{"compound": "layered Li2MnO3", "system": "neutral O vacancy defect (VO) (site 2 of 2), 36 atoms per supercell, pure elements as reference", "method": "r²SCAN", "remark": "doubtful: it includes the strain energy of another functional's geometry", "energy of formation [eV]": 3.62}
{"compound": "In3GaTe2Se2", "space_group": "P3m1", "system": "I substituting for Te (next to 3 In), 25% I", "method": "r²SCAN", "calculated highest occupied to lowest unoccupied eigenvalue gap [eV]": 0.000}
{"compound": "hexagonal HfFe6Ge6 (10-11) surface", "space_group": "P6/mmm, no. 191", "system": "11.3 Å thick film", "method": "PBEsol", "remark": "not the ground state", "average distance from each atom to its closest neighbor [Å]": 2.445, "vertical distance between the film's topmost and bottommost nuclei [Å]": 10.29, "shortest interatomic contact [Å]": 2.311}
{"compound": "Fe2PtCo", "space_group": "Pmmm", "system": "(110) surface, 8.5 Å film", "method": "PBEsol", "work function [eV]": 4.97}
{"compound": "monoclinic TaW5Mo2", "space_group": "Pm, no. 6", "system": "W-site Fe (FeW) (next to 2 Mo and 6 W), on 1 of 20 sublattice sites", "method": "PBEsol", "remark": "doubtful", "total magnetic moment per cell [μB]": 2.319}
{"compound": "cubic Cu3Sn4O12", "space_group": "Im-3, no. 204", "system": "Sn-site Ge (GeSn), 25% Ge substitution", "method": "HSE06", "total magnetic moment per cell [μB]": 1, "highest spin moment of any atom [μB]": 0.355}
{"compound": "γ-TiCu (101) surface", "space_group": "P4/nmm, no. 129", "system": "8.3 Å thick film", "method": "BLYP", "remark": "doubtful: it includes the strain energy of another functional's geometry", "surface energy γ [J/m2]": 1.62}
{"compound": "InGaP2", "space_group": "R-3m", "system": "(11-20) surface, 7.6 Å film", "method": "PBE+D3(BJ)", "remark": "doubtful: it includes the strain energy of another functional's geometry", "surface energy γ [J/m2]": 0.81}